Calculated properties

TaTeF2 [P4/mmm], Sb substituting for Te, 1 in 8; PBEsol; density of states within about 0.4 eV of the Fermi energy 0.521 states/eV per atom
HfTiZr2O8 [P-42m], neutral vacancy on the O sublattice (VO) (4-fold site), 24-atom simulation cell; PBE; maximum atomic displacement in the host lattice 0.126 Å
TiSiC2 [P3m1], Bi on the Si site (BiSi) (site 1 of 3), Bi doping level: 16.7%; LDA (remark: doubtful); total spin moment per cell 0.001 μ_B; largest atomic spin magnetic moment 0.000 μ_B
WMoSe4, neutral vacancy on the Mo sublattice (VMo) in a sheet, relative to the pure elements, supercell of 36 atoms; PBE (remark: doubtful: it includes the strain energy of another functional's geometry); formation enthalpy 5.73 eV
SbP2 [P2_1/m]; LDA; volume 20.0 Å^3/atom
Ge9Si [R3m]; GFN1-xTB (tight binding); Voigt–Reuss–Hill shear modulus 34.55 GPa; isotropic Young's modulus in the Voigt–Reuss–Hill (VRH) scheme 88.87 GPa; c11 119.6 GPa; c12 46.64 GPa; c13 41.73 GPa
rutile TiO2 [P42/mnm], (100) surface, 6.9 Å film; PBEsol; conduction band minimum below the vacuum level 5.69 eV; vs expt.: TiO2 (rutile, P42/mnm): electron affinity 4 eV (single crystal, derived from Au barrier height, assuming effective mass 9 m0, Au Schottky barrier)
WSiC2 [P63mc], neutral Cu interstitial, 32-atom cell; PBEsol; density of states within about 0.4 eV of the Fermi energy 0.365 states/eV per atom
Au [I4/mmm], (001) surface, 10.1 Å film; LDA; work function φ 5.22 eV; vs expt.: Au (fcc, Fm-3m): work function 5.47 eV (single crystal, (001) face)
BaSrZn2O2S2 [Amm2], (010) surface, 7.7 Å film; HSEsol; computed bandgap energy 3.18 eV
Cd3Zn3TeS2Se3 [P31m], (10-10) surface, 18.9 Å film; LDA; conduction band minimum below the vacuum level 4.47 eV
HfMnGe (10-10) [P-62m], 17.0 Å thick film; r2SCAN; density of states within about 0.2 eV of the Fermi energy 0.482 states/eV per atom; spin polarisation in the vicinity of the Fermi level 12.18 %; largest atomic spin magnetic moment 3.364 μ_B